DFT results

DFT (PBE) gives Al2As2BiIn2Sb (Pmm2) a distance from Al to its farthest first-shell neighbor of 2.740 Å.
DFT (PBE) gives In2AlN3 (Cmc21) (+1% biaxial strain in the (001) plane) a distance from Al to its farthest first-shell neighbor of 1.987 Å and a perpendicular strain ε_⊥ along the (001) normal of -0.673 %.
DFT (PBE) predicts that Al3Y2Zr3 (Amm2) ((010) plane strained biaxially by -1%) has a distance from Al to its farthest first-shell neighbor of 3.347 Å and a perpendicular strain ε_⊥ along the (010) normal of 1.326 %.
DFT (PBE) predicts that AlBiCo2 (P2_1) (-0.5% uniaxial strain parallel to [010]) has a distance from Al to its farthest first-shell neighbor of 2.756 Å and a mean strain normal to the load axis of 0.185 %.
DFT (PBEsol) predicts that ordered Ga0.5Al0.5P (Pmn2_1) has a distance from Al to its farthest first-shell neighbor of 2.367 Å.
DFT (PBEsol) gives AlGaNP (Pmc2_1) ((001) plane strained biaxially by +1.5%) a distance from Al to its farthest first-shell neighbor of 1.907 Å and a perpendicular strain ε_⊥ along the (001) normal of -0.737 %.
DFT (PBE) predicts that ordered Ga0.75Al0.25N (Pm) ((001) plane strained biaxially by -3%) has a distance from Al to its farthest first-shell neighbor of 1.896 Å and a perpendicular strain ε_⊥ along the (001) normal of 1.911 %.
DFT (PBEsol) predicts that InAlO3 (Cm) (-0.8% biaxial strain in the (010) plane) has a distance from Al to its farthest first-shell neighbor of 2.025 Å and a perpendicular strain ε_⊥ along the (010) normal of 0.427 %.